Simulation summary

Within Meep, on r²SCAN with the gap of HSE06, BaPbTi₂O₆ (space group I4mm) (gap: HSE06, wavelength: 215, period: 87, width: 26, height: 130) is found to have a wire-grid polarization extinction ratio (PER) at 215 nm of 37.9 dB and a transmittance of the wire-grid polarizer at 215 nm of 37 %.